Computed values

crystal; symmetry; theory; conduction-band effective mass [m_e]
LaY3Mo4O14; P-1; r2SCAN+U; 1.70
NaTi2N3; Cmcm; r2SCAN meta-GGA; 0.20
Nd7S6Cl9; P2/c; r2SCAN+rVV10; 2.80
AcGeSbO6; P-31c; r2SCAN meta-GGA; 0.41
TiPb2KBr8; P-1; r2SCAN+U+rVV10; 4.60
Al2Li2Te3Se; C2; r2SCAN+rVV10; 0.38
Rb2Ag2ThSe4; C2/m; r2SCAN+rVV10; 0.74
CsThTe2Br; P21/m; r2SCAN+rVV10; 0.86
SnMn2Tl3Br9; P-3m1; r2SCAN+U+rVV10; 0.36
SrNiRu2O8; C2/m; r2SCAN+U; 4.10
NbS2Br2; C2/m; r2SCAN+rVV10; 1.30
GaCa3P3; Pnma; r2SCAN meta-GGA; 0.35
SrTe3O8; P42/m; r2SCAN meta-GGA; 0.66
ScY2Rb3S6; C2/m; r2SCAN+rVV10; 0.64
C8H4Br6; P21/c; r2SCAN+rVV10; 2.20
AcCeN2I; P21/m; r2SCAN+rVV10; 9.80